Computed values

Within rev-vdW-DF2, a neutral Pt-on-Se antisite in 1T-PtSe2 (P-3m1) (27-atom cell, Pt-rich) (remark: doubtful: it includes the strain energy of another functional's geometry) is found to have a formation energy of 0.26 eV. Within PET-OMat-S (machine-learned potential), the V_Hf^× defect in vacancy-ordered double perovskite HfCs2I6 (36-atom supercell, referenced to the pure elements) is found to have a formation energy of 6.81 eV. The W_Te^× defect (site 5 of 6) in a sheet of Mo3WSe2Te6 (24-atom supercell, referenced to the pure elements) was studied in vdW-DF-C09 (remark: doubtful: it includes the strain energy of another functional's geometry), where its formation energy equals 4.13 eV. Within SevenNet-0 (machine-learned potential), the V_In^× defect (next to 1 N) in In4NP2As (R3m, No. 160) (32-atom supercell, referenced to the pure elements) is found to have a formation energy of 2.33 eV. Within r2SCAN meta-GGA, a neutral Nb vacancy (6-fold site) in Nb3Ga2 (P4/mbm) (30-atom cell, Ga-rich) is found to have a formation energy of 2.72 eV. Within PBE+D3, the V_N^× defect (site 2 of 2) in phenacite-type Ge3N4 (28-atom supercell, Ge-rich conditions) (remark: doubtful: it includes the strain energy of another functional's geometry) is found to have a formation energy of 2.24 eV. Within r²SCAN+D3(BJ), the V_S^× defect (site 2 of 5) in MoW2S5Te (Cm, No. 8) (27-atom supercell, referenced to the pure elements) is found to have a formation energy of 3.33 eV. A neutral N vacancy (next to 3 Ti and 3 Zr) in ZrTi2N3 (P-3m1) (24-atom cell, from the pure elements) was studied in MACE-MPA-0 (machine-learned potential), where its formation energy equals 2.80 eV.